Computed values

The (11-22) surface of TaWSi4 [P6422] was studied in r2SCAN meta-GGA, where its surface energy equals 2.04 J/m². Within r2SCAN meta-GGA, a (112)-oriented TlPd2O4 surface [I41/a] is found to have a surface energy of 1.46 J/m². The (20-1) surface of Th2Cr2C3 [C2/m] (no spin) was studied in GGA-PBEsol, where its surface energy equals 2.15 J/m². The (20-23) surface of ZrWGe4 [P6422] was studied in r2SCAN meta-GGA, where its surface energy equals 1.33 J/m². a (301)-oriented o-Ni4B3 surface (spin-restricted) was studied in GGA-PBEsol, where its surface energy equals 2.69 J/m². Within r2SCAN meta-GGA, a (111)-oriented Ir2TaO6 surface [P42/mnm] is found to have a surface energy of 1.84 J/m². a (10-12)-oriented Mg2Ni2Ta2O9 surface [P-3c1] was studied in r²SCAN+U, where its surface energy equals 1.25 J/m². The (213) surface of GaGeSe4 [I-42m] was studied in r²SCAN+rVV10, where its surface energy equals 0.30 J/m². Within r2SCAN meta-GGA, a (010)-oriented gallium(III) sulfide surface [Cmc21] is found to have a surface energy of 0.35 J/m². The (111) surface of CuGa5O8 [F-43m] was studied in r2SCAN meta-GGA, where its surface energy equals 1.04 J/m². Within r2SCAN meta-GGA, a (11-1)-oriented Li2Ta5Ru3Ir3Al2Sn3 surface [C2] (remark: may be polar) is found to have a surface energy of 2.17 J/m². a (100)-oriented Al3VO6 surface [P2/c] was studied in r²SCAN+U, where its surface energy equals 1.87 J/m². a (113)-oriented BaCu6Si2 surface [Cmcm] was studied in r2SCAN meta-GGA, where its surface energy equals 1.15 J/m². Within r²SCAN+rVV10, the (11-1) surface of CsZn4Ga5Se12 [P1] is found to have a surface energy of 0.54 J/m². The (010) surface of Ca4Ti3O10 [Pbca] was studied in r2SCAN meta-GGA, where its surface energy equals 1.06 J/m². a (001)-oriented Cs2ScHfO3N surface [P21/m] was studied in r²SCAN+rVV10, where its surface energy equals 0.23 J/m². Within r2SCAN meta-GGA, a (10-10)-oriented WIr6 surface [P63/m] is found to have a surface energy of 3.13 J/m². The (001) surface of CsAlGeO4 [P21] was studied in r2SCAN meta-GGA, where its surface energy equals 0.56 J/m². a (1-10)-oriented Cu5GaSi2Se8 surface [P1] was studied in r2SCAN meta-GGA, where its surface energy equals 0.31 J/m². a (20-21)-oriented LuAP surface [P63/mmc] was studied in r2SCAN meta-GGA (remark: may be polar), where its surface energy equals 1.31 J/m². Within r2SCAN meta-GGA, a (101)-oriented Zr3Ni2Si3 surface [Pnma] (spin-restricted) is found to have a surface energy of 1.67 J/m². a (0001)-oriented BaCa7Mn15BeP16 surface [P3m1] was studied in r2SCAN meta-GGA (remark: may be polar), where its surface energy equals 1.50 J/m². Within r2SCAN meta-GGA, the (210) surface of ZrP2 [Pnma] is found to have a surface energy of 1.14 J/m². a (0001)-oriented Ta14TlGa3SnC10 surface [P3m1] was studied in r2SCAN meta-GGA, where its surface energy equals 0.26 J/m². Within r²SCAN+rVV10, the (010) surface of Mg3TeSe2 [Cc] is found to have a surface energy of 0.54 J/m². Within r2SCAN meta-GGA, a (111)-oriented ordered In0.25Al0.75N surface [P-43m] (remark: may be polar) is found to have a surface energy of 3.02 J/m². Within r2SCAN meta-GGA, a (211)-oriented WMoC surface [Pca21] is found to have a surface energy of 2.87 J/m². Within r2SCAN meta-GGA, a (12-32)-oriented PmAlO3 surface [R-3c] is found to have a surface energy of 1.66 J/m². Within r²SCAN+rVV10, a (101)-oriented PbLa3Sb4Se4S8 surface [P1] is found to have a surface energy of 0.44 J/m². a (101)-oriented PtGe3O8 surface [P-421m] was studied in r2SCAN meta-GGA, where its surface energy equals 1.34 J/m². Within r2SCAN meta-GGA, a (114)-oriented LaNdWO6 surface [I41cd] is found to have a surface energy of 0.77 J/m². Within r²SCAN+rVV10, the (010) surface of YTa3W2MoS12 [P21/m] (remark: may be polar) is found to have a surface energy of 0.88 J/m².